Simulation summary

When Sb3AsO2S4 (space group P1) is calculated with HSE06, the Eg (HSE06) is 1.41 eV. When CrTe2Cl (space group Cmcm) is calculated with HSE06, the Eg (HSE06) is 0.40 eV.